[r²SCAN+U+rVV10] Cs2MnVI6 (cesium manganese vanadium iodide) (Fm-3m): magnetic moment = 0.80 μB/atom